First-principles data

- monoclinic Al3 Co1 W4 in Cm, no. 8, on the lattice of Ti4CoAl3: r²SCAN density of states within about 0.2 eV of the Fermi energy 0.530 states/eV per atom, near-E_F spin polarization 2.32 %, maximum site-projected spin moment 1.687 μB
- Hf2InC MAX phase: SCAN density of states within about 0.2 eV of the Fermi energy 0.234 states/eV per atom
- γ-ZrH in P42/mmc, +1.6% biaxial strain in the (001) plane, other dimensions held: r²SCAN (remark: doubtful) density of states within about 0.2 eV of the Fermi energy 0.445 states/eV per atom, Fermi velocity averaged over the Fermi surface 3.368 10⁵ m/s
- trigonal ordered Sr0.5Ca0.5AuAl in P-3m1, no. 164: GGA-PBEsol density of states within about 0.2 eV of the Fermi energy 0.590 states/eV per atom
- hexagonal As1 Au1 C2 Ta4 in P-6m2, no. 187, +1.6% biaxial strain in the (0001) plane, other dimensions held: TM density of states within about 0.2 eV of the Fermi energy 0.365 states/eV per atom, strain-induced change in total energy 10.58 meV/atom, direction-averaged in-plane stress σ_ip (positive for tension) 7.458 GPa
- trigonal Co4 Ni3 Pd3 in P3m1, no. 156, -1% uniaxial strain along [11-20]: r²SCAN density of states within about 0.2 eV of the Fermi energy 0.995 states/eV per atom, near-E_F spin polarization -70.80 %, maximum site-projected spin moment 2.058 μB
- Cu6GaSb in Pmm2, at 10 GPa: r²SCAN+D3(BJ) density of states within about 0.2 eV of the Fermi energy 0.246 states/eV per atom
- cubic Ga1 Pd1 in Pm-3m, no. 221: PBEsol+SOC density of states within about 0.2 eV of the Fermi energy 0.332 states/eV per atom, Fermi velocity averaged over the Fermi surface 8.795 10⁵ m/s
- La2Ir4GeSi3 in P-4m2, -3.6% biaxial strain in the (001) plane, other dimensions held: LAK (remark: doubtful) density of states within about 0.2 eV of the Fermi energy 0.498 states/eV per atom
- tetragonal Au1 In1 Ni2 in P4/mmm, no. 123: r²SCAN density of states within about 0.2 eV of the Fermi energy 0.300 states/eV per atom, Fermi velocity averaged over the Fermi surface 4.108 10⁵ m/s
- orthorhombic Al2 Cu1 Pt1 in Cmme, no. 67: LDA density of states within about 0.2 eV of the Fermi energy 0.206 states/eV per atom
- ScPt2Ga in P4/mmm: vdW-DF-cx density of states within about 0.2 eV of the Fermi energy 0.381 states/eV per atom
- HfCuZn in P-62m: r²SCAN density of states within about 0.2 eV of the Fermi energy 0.555 states/eV per atom
- rhombohedral Nb3 Pd2 Ti3 in R32, no. 155: PBEsol+SOC density of states within about 0.2 eV of the Fermi energy 0.806 states/eV per atom
- Ti2GaC MAX phase: GGA-PBEsol density of states within about 0.2 eV of the Fermi energy 0.335 states/eV per atom
- Li8Ag in I4/mmm: AM05 density of states within about 0.2 eV of the Fermi energy 0.453 states/eV per atom
- trigonal C2 Ta1 Ti3 Tl2 in P3m1, no. 156, at 1.5 GPa: GGA-PBEsol density of states within about 0.2 eV of the Fermi energy 0.370 states/eV per atom
- tetragonal Cu1 Mg1 S1 Te1 in P4/mmm, no. 123, at 3 GPa: HSE density of states within about 0.2 eV of the Fermi energy 0.283 states/eV per atom, Fermi velocity averaged over the Fermi surface 6.692 10⁵ m/s
- orthorhombic Ni2 Si6 Ti1 in Immm, no. 71: WC density of states within about 0.2 eV of the Fermi energy 0.437 states/eV per atom
- tetragonal Fe1 Ga2 Nb2 in P4/mbm, no. 127: r²SCAN+SOC density of states within about 0.2 eV of the Fermi energy 0.445 states/eV per atom, maximum site-projected spin moment 2.856 μB, largest single-atom μ_orb (magnitude) 0.083 μB
- cubic Au1 In1 Pd1 Zr1 in F-43m, no. 216: HSE density of states within about 0.2 eV of the Fermi energy 0.317 states/eV per atom, Fermi velocity averaged over the Fermi surface 7.870 10⁵ m/s
- NiAs-type VS, at 2.5 GPa: vdW-DF3-opt1 density of states within about 0.2 eV of the Fermi energy 0.732 states/eV per atom, Fermi velocity averaged over the Fermi surface 3.693 10⁵ m/s
- tetragonal Al8 Hg1 in I4/mmm, no. 139: BLYP (remark: doubtful) density of states within about 0.2 eV of the Fermi energy 0.319 states/eV per atom
- Ta2W3 in R-3m: GGA-PBEsol density of states within about 0.2 eV of the Fermi energy 0.501 states/eV per atom
- rhombohedral Mg2 Pt3 Sc2 in R-3m, no. 166, +3% biaxial strain in the (0001) plane, other dimensions held: r²SCAN density of states within about 0.2 eV of the Fermi energy 0.562 states/eV per atom, direction-averaged in-plane stress σ_ip (positive for tension) 6.888 GPa
- Pt5Cu in P-62m, +1.8% shear strain between [0001] and [1-100]: r²SCAN density of states within about 0.2 eV of the Fermi energy 1.556 states/eV per atom, strain-induced change in total energy 0.560 meV/atom, shearing stress (τ) 0.677 GPa
- Nb8Cr in I4/mmm: GGA-PBEsol density of states within about 0.2 eV of the Fermi energy 1.325 states/eV per atom
- tetragonal Al4 Co3 in I4/mmm, no. 139, +1.5% biaxial strain in the (001) plane, other dimensions held: GGA-PBEsol density of states within about 0.2 eV of the Fermi energy 0.664 states/eV per atom, near-E_F spin polarization -31.15 %, maximum site-projected spin moment 1.001 μB, strain-induced change in total energy 5.392 meV/atom, direction-averaged in-plane stress σ_ip (positive for tension) 4.694 GPa
- tetragonal Ga1 Ge1 Pt6 in I-42m, no. 121, +1.6% biaxial strain in the (001) plane: TM density of states within about 0.2 eV of the Fermi energy 0.534 states/eV per atom
- tetragonal P1 Ta2 in I4/mcm, no. 140: vdW-DF3-opt2 density of states within about 0.2 eV of the Fermi energy 0.710 states/eV per atom
- hexagonal Ba1 Rh2 Sn1 in P6_3/mmc, no. 194: HSE density of states within about 0.2 eV of the Fermi energy 0.320 states/eV per atom
- tetragonal Cu8 Sn1 in I4/mmm, no. 139: r²SCAN density of states within about 0.2 eV of the Fermi energy 0.282 states/eV per atom, G_H 44.50 GPa, Young's modulus (Voigt–Reuss–Hill average) 121.1 GPa, elastic constant C11 228.2 GPa, elastic constant C12 80.51 GPa, elastic constant C13 126.2 GPa